Simulation summary

An isolated Au impurity in FeB-type HfSi (Pnma) was studied in r²SCAN, where its solution energy of Au on the Si site equals 0.02 eV, its solution energy of Au on the Si site at saturation equals 0.52 eV, its volume change per Au atom substituting for Si equals 8.5 Å3 and its binding energy E_bind of the Au–vacancy pair (Au on the Si sublattice) equals -0.26 eV.